Calculated properties

gas-phase reaction Si(OH) → Si + OH by ωB97M-V//PBE0-D3(BJ) (remark: not checked against measurements) -> bond dissociation enthalpy at 298 K 496.9 kJ/mol, Gibbs energy of reaction at 298 K and 1 bar 463 kJ/mol, Gibbs energy of reaction at 500 K and 1 bar 440 kJ/mol, Gibbs energy of reaction at 700 K and 1 bar 416 kJ/mol
the gas-phase reaction Ru(dmp)2 → Ru(dmp) + dmp, dmp: 3-dimethylaminopropyl by CCSD(T)//PBE0-D3(BJ) (remark: not checked against measurements; a ground state's spin is unsure; a large T1 diagnostic) -> bond dissociation enthalpy at 298 K 411.4 kJ/mol
gas-phase reaction YCl3(NH3) → YCl3 + NH3 by ωB97M(2)//PBE0-D3(BJ) (remark: not checked against measurements) -> bond dissociation enthalpy at 298 K 144.5 kJ/mol
gas-phase reaction SiCl3(acac) → SiCl3 + acac, acac: acetylacetonato by r2SCAN-D4//PBE0-D3(BJ) (remark: not checked against measurements) -> bond dissociation enthalpy at 298 K 382.2 kJ/mol
gas-phase reaction WCl5(NCO) → WCl5 + NCO by ωB97M-V//PBE0-D3(BJ) (remark: not checked against measurements; spin-orbit coupling is treated only roughly) -> bond dissociation enthalpy at 298 K 219.0 kJ/mol, Gibbs energy of reaction at 298 K and 1 bar 166 kJ/mol, Gibbs energy of reaction at 500 K and 1 bar 129 kJ/mol, Gibbs energy of reaction at 700 K and 1 bar 93 kJ/mol
gas-phase reaction AuI → Au + I by CCSD(T)//PBE0-D3(BJ) (remark: not checked against measurements) -> bond dissociation enthalpy at 298 K 225.5 kJ/mol
the gas-phase reaction SnCl3(NHEt) → SnCl3 + NHEt by ωB97M(2)//PBE0-D3(BJ) (remark: not checked against measurements) -> bond dissociation enthalpy at 298 K 283.3 kJ/mol
gas-phase reaction GeEtCl3 → GeCl3 + Et by r2SCAN-D4//PBE0-D3(BJ) -> bond dissociation enthalpy at 298 K 287.0 kJ/mol